Computed values

CrTa₂Se₄ [C2/m] by r²SCAN → N(EF) with SOC 0.30 per eV per atom
Rb₃NdTb₂S₆ [C2/m] by r2SCAN+rVV10 → average Bader volume of Rb 27.4 Å³, average Bader volume of Nd 19.1 Å³, average Bader volume of Tb 16.4 Å³, average Bader volume of S 33.2 Å³
AgAl₂ [P3̄m1] by r²SCAN → DOS at the Fermi level 0.24 per eV per atom
La2Te4SO14 [P-1] by HSE06 → calculated band gap 4.76 eV
HgIr(PO₄)₂ [C2/m] by r²SCAN → average Bader volume of Hg 20.9 Å³, average Bader volume of Ir 11.9 Å³, average Bader volume of P 2.9 Å³, average Bader volume of O 14.3 Å³
Al₂Sn(BO₃)₂F₂ [I4₁/amd] by r²SCAN → number of electrons in occupied 2p states per B atom 1.0, VBM-referenced center of mass of the occupied B 2p partial DOS -5.05 eV, number of electrons in occupied 2p states per O atom 5.0, VBM-referenced center of mass of the occupied O 2p partial DOS -3.70 eV, number of electrons in occupied 2p states per F atom 5.7, VBM-referenced center of mass of the occupied F 2p partial DOS -4.72 eV
Ca₂Te₃O₈ [C2/c] by r²SCAN → distance between the nearest tellurium and oxygen atoms 1.85 Å, distance between the nearest calcium and oxygen atoms 2.26 Å
Li₆FeV(CO₃)₂(PO₄)₂ [Pm] by r2SCAN+U → ΔHf -2.25 eV per atom
Bi2PtIrO8 [P2/m] by r²SCAN → number of electrons in occupied 5d states per Ir atom 6.4, occupied Ir 5d band center relative to the Fermi level -4.19 eV, number of electrons in occupied 2p states per O atom 4.9, occupied O 2p band center relative to the Fermi level -3.97 eV
Co₃Ir [Imm2] by r²SCAN → volume 11.8 Å³/atom
TlCaMnBr5 [C2/c] by r2SCAN+U+rVV10 → E_hull 64 meV per atom, calculated density 4.30 g/cc, formation energy with SOC -1.498 eV per atom
K₄BeO₃ [P1̄] by r2SCAN shifted to the HSE06 gap → refractive index n (λ → ∞) 1.64, electronic contribution to the dielectric constant 2.69, real refractive index (589 nm) 1.67, optical anisotropy Δn in the long-wavelength limit 0.020, birefringence value (Δn) at λ = 589 nm 0.025, Abbe number Vd 28
Ce₂BiH₃ [C2/m] by r²SCAN → volume 18.4 Å³/atom
ZnGa₆Sn [P4/mmm] by r²SCAN → reflectance at 450 nm 92 %, reflectance at 550 nm 92 %, reflectance at 633 nm 92 %, reflectance at 650 nm 92 %
YHf₅ [P6̄2m] by r²SCAN → N(EF) with SOC 0.69 per eV per atom, cohesive energy with SOC 5.63 eV per atom
RbLuBeS₃ [Cmcm] by r²SCAN → Rb-site Vzz -3.30 ×10²¹ V/m², rubidium electric field gradient (EFG) asymmetry parameter 0.82, Rb quadrupolar coupling constant CQ (absolute value) 10.6 MHz, highest Rb NQR frequency 5.88 MHz, Lu-site Vzz 10.6 ×10²¹ V/m², lutetium electric field gradient (EFG) asymmetry parameter 0.10
C18H18O6Zn [C2] by r2SCAN+rVV10 → 46 component of the elastic stiffness tensor in Voigt notation 2.0 GPa
Ba2SrB2S6 [C2/m] by r2SCAN+rVV10 → distance between the nearest boron and sulfur atoms 1.81 Å, distance between the nearest strontium and sulfur atoms 2.88 Å, distance between the nearest barium and sulfur atoms 3.27 Å
YTi₂Pd₈ [C2/m] by r²SCAN → average QTAIM charge of Y 1.73 e, average QTAIM charge of Ti 1.56 e, average QTAIM charge of Pd -0.61 e
MgRh3C [Pm-3m] by r²SCAN → interband part of Im ε(ω) at a photon energy of 0.5 eV 19, interband part of Im ε(ω) at a photon energy of 0.75 eV 16, interband part of Im ε(ω) at a photon energy of 1 eV 23, interband part of Im ε(ω) at a photon energy of 1.25 eV 25, interband part of Im ε(ω) at a photon energy of 1.5 eV 29, interband part of Im ε(ω) at a photon energy of 2 eV 33
C12H10N2O4SZn [C2/c] by HSE06 → calculated band gap 3.16 eV
MgZr₄(PO₄)₆ [Pc] by r2SCAN+SOC → SOC-induced valence-band spin splitting 0.00 meV, conduction band spin-splitting energy 9 meV, CB spin-splitting coefficient α 0.06 eV Å
Zr₆AuSb₂ [P6̄2m] by r²SCAN → rigidity modulus 62.5 GPa, elastic modulus 160 GPa, Poisson's ratio σ 0.28, calculated density 8.17 g/cc, bulk modulus −V(∂P/∂V) 121 GPa, universal elastic anisotropy (AU) 0.12
MgIn₄GeSe₈ [R3m] by r2SCAN+rVV10 → Re(ε) at 633 nm 11, imaginary part of the dielectric function at 633 nm 3.2